{"formula": "As1 In3 Te3", "sg": "Cm", "case": "positive charge carriers (holes)", "xc": "r2SCAN+SOC", "remark": "The undoped crystal's own electrons and holes change the coefficient by 10 μV/K or more up to 10¹⁸ per cm³ at 300 K, up to 10¹⁹ at 600 K and up to 10²⁰ at 900 K, and the second set's often at heavier doping and lower temperature too. Those values, of which some even have their sign reversed, hang on the gap, and on giving electrons and holes the same relaxation time. r2SCAN usually makes a gap too narrow. HSE06 gives these bands a gap of 0.37 eV", "Seebeck coefficient α for a doping density of 1e+18/cm³ at 300 K [uV/K]": 128, "Seebeck coefficient α for a doping density of 1e+19/cm³ at 300 K [uV/K]": 260, "Seebeck coefficient α for a doping density of 1e+20/cm³ at 300 K [uV/K]": 124, "Seebeck coefficient α for a doping density of 1e+21/cm³ at 300 K [uV/K]": 24}
{"formula": "CaInBr3", "sg": "Cmcm", "case": "electrons", "xc": "HSE06+SOC", "Seebeck coefficient α for a doping density of 1e+18/cm³ at 300 K [uV/K]": -401, "Seebeck coefficient α for a doping density of 1e+19/cm³ at 300 K [uV/K]": -212, "Seebeck coefficient α for a doping density of 1e+20/cm³ at 300 K [uV/K]": -97, "Seebeck coefficient α for a doping density of 1e+21/cm³ at 300 K [uV/K]": -74}
{"formula": "B1 O2 Rb1", "sg": "R3̄c", "case": "positive charge carriers (holes)", "xc": "HSE06+SOC", "remark": "The holes are so heavy that they may hop rather than move in bands, which the calculation assumes", "Seebeck coefficient α for a doping density of 1e+18/cm³ at 300 K [uV/K]": 735, "Seebeck coefficient α for a doping density of 1e+19/cm³ at 300 K [uV/K]": 537, "Seebeck coefficient α for a doping density of 1e+20/cm³ at 300 K [uV/K]": 341, "Seebeck coefficient α for a doping density of 1e+21/cm³ at 300 K [uV/K]": 161}
{"formula": "Al2 Ca3 P4", "sg": "C2/c", "case": "n-type carriers", "xc": "HSE06+SOC", "Seebeck coefficient α for a doping density of 1e+18/cm³ at 300 K [uV/K]": -486, "Seebeck coefficient α for a doping density of 1e+19/cm³ at 300 K [uV/K]": -289, "Seebeck coefficient α for a doping density of 1e+20/cm³ at 300 K [uV/K]": -111, "Seebeck coefficient α for a doping density of 1e+21/cm³ at 300 K [uV/K]": -65}
{"formula": "Cu2 O14 Sr9 Zn4", "sg": "C2/m", "case": "positive charge carriers (holes)", "xc": "r2SCAN+SOC", "remark": "The holes are so heavy that they may hop rather than move in bands, which the calculation assumes", "Seebeck coefficient α for a doping density of 1e+18/cm³ at 300 K [uV/K]": 697, "Seebeck coefficient α for a doping density of 1e+19/cm³ at 300 K [uV/K]": 499, "Seebeck coefficient α for a doping density of 1e+20/cm³ at 300 K [uV/K]": 301, "Seebeck coefficient α for a doping density of 1e+21/cm³ at 300 K [uV/K]": 109}
{"formula": "ordered ZnSe₀.₈₇₅S₀.₁₂₅", "sg": "F4̄3m", "case": "n-type carriers", "xc": "HSE06+SOC", "Seebeck coefficient α for a doping density of 1e+18/cm³ at 300 K [uV/K]": -249, "Seebeck coefficient α for a doping density of 1e+19/cm³ at 300 K [uV/K]": -90, "Seebeck coefficient α for a doping density of 1e+20/cm³ at 300 K [uV/K]": -24}
{"formula": "ordered Mg₀.₉₃₇₅Zn₀.₀₆₂₅O", "sg": "P4/mmm", "case": "n-type carriers", "xc": "HSE06+SOC", "Seebeck coefficient α for a doping density of 1e+18/cm³ at 300 K [uV/K]": -362, "Seebeck coefficient α for a doping density of 1e+19/cm³ at 300 K [uV/K]": -176, "Seebeck coefficient α for a doping density of 1e+20/cm³ at 300 K [uV/K]": -50}
{"formula": "ordered Hf₀.₅Ti₀.₅O₂", "sg": "I4₁/a", "case": "n-type carriers", "xc": "HSE06+SOC", "Seebeck coefficient α for a doping density of 1e+18/cm³ at 300 K [uV/K]": -739, "Seebeck coefficient α for a doping density of 1e+19/cm³ at 300 K [uV/K]": -541, "Seebeck coefficient α for a doping density of 1e+20/cm³ at 300 K [uV/K]": -342, "Seebeck coefficient α for a doping density of 1e+21/cm³ at 300 K [uV/K]": -145}
{"formula": "Ba3 Nb6 O26 Si4", "sg": "P6̄2m", "case": "n-type carriers", "xc": "r2SCAN+SOC", "Seebeck coefficient α for a doping density of 1e+18/cm³ at 300 K [uV/K]": -634, "Seebeck coefficient α for a doping density of 1e+19/cm³ at 300 K [uV/K]": -435, "Seebeck coefficient α for a doping density of 1e+20/cm³ at 300 K [uV/K]": -237, "Seebeck coefficient α for a doping density of 1e+21/cm³ at 300 K [uV/K]": -34}
{"formula": "K(HF)(H2PO4)", "sg": "P21/c", "case": "holes", "xc": "r2SCAN+SOC", "remark": "The holes are so heavy that they may hop rather than move in bands, which the calculation assumes", "Seebeck coefficient α for a doping density of 1e+18/cm³ at 300 K [uV/K]": 729, "Seebeck coefficient α for a doping density of 1e+19/cm³ at 300 K [uV/K]": 531, "Seebeck coefficient α for a doping density of 1e+20/cm³ at 300 K [uV/K]": 333, "Seebeck coefficient α for a doping density of 1e+21/cm³ at 300 K [uV/K]": 139}
{"formula": "FeSi-type RhSi", "case": "n-type carriers", "xc": "HSE06+SOC", "Seebeck coefficient α for a doping density of 1e+18/cm³ at 300 K [uV/K]": 9, "Seebeck coefficient α for a doping density of 1e+19/cm³ at 300 K [uV/K]": 9, "Seebeck coefficient α for a doping density of 1e+20/cm³ at 300 K [uV/K]": 6, "Seebeck coefficient α for a doping density of 1e+21/cm³ at 300 K [uV/K]": -20}
{"formula": "Ba2 Bi1 P1 Zn1", "sg": "P2₁/m", "case": "positive charge carriers (holes)", "xc": "HSE06+SOC", "Seebeck coefficient α for a doping density of 1e+18/cm³ at 300 K [uV/K]": 330, "Seebeck coefficient α for a doping density of 1e+19/cm³ at 300 K [uV/K]": 156, "Seebeck coefficient α for a doping density of 1e+20/cm³ at 300 K [uV/K]": 60}